First-principles data

Compound; Space group; Case; Theory; Remark; Result
B-O5Ta2; -; Ge dopant on a Ta site; DFT-r2SCAN; -; "Q_Bader(Ge), q = +1 2.58 e; Q_Bader(Ge), q = 0 2.61 e; Q_Bader(Ge), q = -1 2.58 e; Q_Bader(Ge), q = -3 1.58 e"
Al7BN8; Cm, monoclinic; Ge dopant on a B site, ordered alloy; DFT-r2SCAN; this charge state isn't settled; "Q_Bader(Ge), q = +1 2.08 e; Q_Bader(Ge), q = -1 1.00 e"
3C-CSi; F-43m, cubic; Ge dopant on a C site; DFT-r2SCAN; this charge state isn't settled; Q_Bader(Ge), q = +2 -1.50 e
GaInO4Zn; R3m, rhombohedral; Ge dopant on a Ga site; DFT-r2SCAN; -; Q_Bader(Ge), q = +1 2.49 e
zinc-blende BP; -; Ge dopant on a P site; DFT-r2SCAN; -; "Q_Bader(Ge), q = 0 0.48 e; Q_Bader(Ge), q = -1 0.47 e"
C; Fd-3m, cubic; substitutional Ge dopant; DFT-r2SCAN; -; Q_Bader(Ge), q = 0 1.69 e
monoclinic As2Se3; P21/c; Ge on Se's site, on the 4e site with 2 As neighbours at a mean 2.43 Å; r²SCAN+rVV10; -; "Q_Bader(Ge), q = +2 0.66 e; Q_Bader(Ge), q = 0 0.36 e; Q_Bader(Ge), q = -1 0.35 e; Q_Bader(Ge), q = -2 0.20 e"
rhombohedral BaO3Ti; -; Ge dopant on a Ba site; DFT-r2SCAN; -; "Q_Bader(Ge), q = +2 2.35 e; Q_Bader(Ge), q = 0 1.33 e"
unpassivated clean GaN(10-10) surface; -; reaction Ge (adatom) + Ga (top layer) → Ge (top layer) + Ga (adatom) (incorporation of an adatom), surface supercell of 1.32 nm²; r²SCAN+rVV10; -; "Bader charge of the Ge atom (as an adatom) 0.52 e; Bader charge of the Ge atom (in the top layer) 1.15 e"
zinc-blende AlP; F-43m, cubic; Ge dopant on a P site; DFT-r2SCAN; -; "Q_Bader(Ge), q = 0 -2.02 e; Q_Bader(Ge), q = -1 -2.44 e"
gamma-InSe; R3m; Ge on Se's site, on the 3a site with 3 In neighbours at a mean 2.65 Å; r²SCAN+rVV10; -; "Q_Bader(Ge), q = -1 -0.31 e; Q_Bader(Ge), q = -2 -0.28 e"
H-covered 4H-SiC(0001); -; neutral Ge atom on Si's site, 0.98 nm² cell; r²SCAN+rVV10; -; "Bader charge of the Ge atom (in the top atomic layer) 1.49 e; Bader charge of the Ge atom (in the third atomic layer) 1.56 e; Bader charge of the Ge atom (in the fifth atomic layer) 1.54 e"